Calculated properties

Q: What does r2SCAN give for BaAgSn intermetallic (P-6m2)?
A: The lowest optical-branch frequency at the BZ center (negative for an imaginary mode) is 86.00 cm^-1.

Task: estimate the rVV10 result for TiZr3SeTe7 (Pm).
Answer: B0 31 GPa

Q: What does MACE-MPA-0 (machine-learned potential) give for VCu3 intermetallic (Fm-3m)?
A: The formation energy is 0.18 eV per atom.

Task: estimate the MS2 result for LiTiPdAl (F-43m) (remark: doubtful: the cell isn't fully relaxed).
Answer: atomic volume 14.3 Å³ per atom

Task: estimate the HSE06 result for Be2Sn2PAs3 (C2).
Answer: calculated direct band gap 1.534 eV

Q: What does PBEsol give for niobium zinc tin carbide (Nb4ZnSnC2) (P-6m2)?
A: The lowest optical-branch frequency at the BZ center (negative for an imaginary mode) is 68.20 cm^-1, the basal-plane resistivity due to electron-phonon scattering at 300 K is 32.65 μΩ-cm, the phonon-limited electrical resistivity ρc at 300 K is 54.23 μΩ-cm, the total EPC strength λ is 0.496 and the electron mean free path λ (300 K) is 4.204 nm.

Q: What does PBEsol give for Mg2Pd3Sn (P-3m1)?
A: The elastic tensor component C33 is 220.3 GPa, the elastic tensor component C44 is 31.93 GPa, the ħω_p (directional average) is 6.843 eV, the ωp (basal plane) is 6.864 eV, the ωp ∥ c is 6.802 eV and the (ρλ)_avg over directions is 9.779 10⁻¹⁶ Ω m².

Q: What does HSE06 give for thallium indium sulfide (TlInS) (Cmcm)?
A: The mean density of states in a window of roughly ±0.2 eV centred on EF is 0.102 states/eV per atom.

Task: estimate the r2SCAN result for Zn2SnSiAs4 (I-42m) (external pressure of 1 GPa).
Answer: atomic volume 22.9 Å³ per atom

Task: estimate the HSE06 result for LuCu4In intermetallic (F-43m) (ε_biax = +3.6% in the (001) plane, all other strains zero) (remark: without LO-TO splitting).
Answer: highest-frequency Γ mode without LO–TO splitting 227 cm^-1

Task: estimate the r2SCAN+D3(BJ)-ATM result for RbAlBrCl5 (P1) (remark: doubtful).
Answer: me* 3.20 m₀

Q: What does PBEsol give for Cd6SeTe5 (P-4m2)?
A: The lowest optical-branch frequency at the BZ center (negative for an imaginary mode) is 26.36 cm^-1.